According to LDA, NiCoO2 in R-3m has a softest optical mode frequency at q = 0 (negative if unstable) of 182.5 cm^-1.
At the HISS level, Pt7Zn in Fm-3m shows a computed bandgap of 0.00 eV.
At the optB88-vdW level, WTaCu2 in P-6m2 (remark: doubtful: it includes the strain energy of another functional's geometry) shows a heat of formation of 0.36 eV per atom.
At the HSE06 level, Cd2Ge in Fm-3m shows a mean atomic volume of 23.5 Å³/atom.
According to r2SCAN, LaAuAl6 in P4/mmm has a ρ of 5.160 g cm⁻³, a mean NN distance of 2.685 Å, a lattice parameter a of 4.395 Å, a c-axis length of 8.294 Å and a mean Au-site bond distance (CN = 8) of 2.618 Å.
According to HSE06, ScPdCoGa in F-43m (remark: not the ground state) has a heat of formation of -0.83 eV per atom.
At the r2SCAN+D3(BJ) level, Sb6WO12 in R-3 shows a one-third of the trace of the high-frequency dielectric tensor of 4.983, an orientationally averaged refractive index in the long-wavelength limit of 2.232 and an extraordinary minus ordinary refractive index of 0.131.
According to MACE-MPA-0 (machine-learned potential), ScCd3AlO6 in R3m has a softest optical mode frequency at q = 0 (negative if unstable) of 27.48 cm^-1.
At the PBEsol level, YPd in Cmcm (under uniaxial strain of -2.4% in the [010] direction) shows a mean atomic volume of 21.4 Å³/atom.
At the PET-OMat-S (machine-learned potential) level, Zr2CN in Pmma shows a mean atomic volume of 12.6 Å³/atom.
According to LDA, MgLu2HfO6 in R-3 has an elastic stiffness coefficient c33 of 135.2 GPa, an elastic stiffness coefficient c44 of 49.04 GPa, a VRH Poisson's ratio of 0.253, an aggregate compressional wave velocity VP of 5.016 km s⁻¹, a transverse acoustic velocity vT in polycrystalline form of 2.885 km s⁻¹ and a Debye temperature from elastic constants of 416.5 K.
At the GAM level, ScIrCoIn in F-43m shows an average DOS within approximately ±0.2 eV of the Fermi level of 0.418 states/eV per atom, a ⟨vF⟩ of 3.008 10⁵ m/s, a VRH shear modulus G of 78.16 GPa, a Hill Young's modulus EH of 197.3 GPa, an elastic stiffness coefficient c11 of 205.4 GPa and an elastic stiffness coefficient c12 of 104.5 GPa.
According to PET-OMat-S (machine-learned potential), Nb3CrRu4 in Im-3m has a K0 of 209 GPa.
According to LDA, CsRbK4Te2H2 in I4/mmm (-4.5% uniaxial strain along [110], other dimensions held) has a computed min. direct gap of 2.037 eV.
According to MACE-MPA-0 (machine-learned potential), Fe2MnCo5Al4 in I4/mmm has a mean atomic volume of 11.9 Å³/atom.
According to HSE06, 6H hexagonal perovskite Ba3SrTa2O9 has a computed bandgap of 5.82 eV.